Calculated properties

crystal	space group	system	method	remark	result
monoclinic HfO2	P21/c	interstitial Ag, charge +2, spin 1/2, about Ci symmetry, nucleus: O with 3 Hf at 2.03 to 2.14 Å, 4.74 Å from the atom with the most spin, mean of 2 alike	r2SCAN on HSE06 geometries	in a test radical the isotropic part was over 25% off the all-electron value	Fermi contact hyperfine coupling a_iso of ¹⁷O -3.04 MHz; electron–nuclear dipolar coupling constant T for ¹⁷O (A∥ = A_iso + 2T) -1.72 MHz
α-Al2O3	-	Cu(i)-Ca(Al) associate, charge +2, spin 1, about C1 symmetry, nucleus: O with 4 Al at 1.90 to 2.13 Å and 1 Cu at 1.92 Å, 1.92 Å from the atom with the most spin	HSE06	-	Fermi contact hyperfine coupling a_iso of ¹⁷O -19.6 MHz; electron–nuclear dipolar coupling constant T for ¹⁷O (A∥ = A_iso + 2T) -15.1 MHz; spin density integrated over the atom's Voronoi cell 0.159 electrons; local s-channel spin population (PAW-sphere projection) 0.006 electrons; integrated p spin density inside the atomic PAW sphere 0.141 electrons
monoclinic ZrO2	#14	Si(Zr)-C(O) associate, charge +3, spin 1/2, on the O site with 3 Zr at a mean 2.09 Å, about C1 symmetry, nucleus: O with 1 Si at 1.74 Å and 3 Zr at 2.21 to 2.46 Å, 2.63 Å from the atom with the most spin	HSE06	-	Fermi contact hyperfine coupling a_iso of ¹⁷O -8.52 MHz; electron–nuclear dipolar coupling constant T for ¹⁷O (A∥ = A_iso + 2T) -2.84 MHz; nuclear quadrupole coupling constant of ¹⁷O -2.65 MHz; asymmetry parameter η 0.02; spin density integrated over the atom's Voronoi cell 0.017 electrons; local s-channel spin population (PAW-sphere projection) 0.001 electrons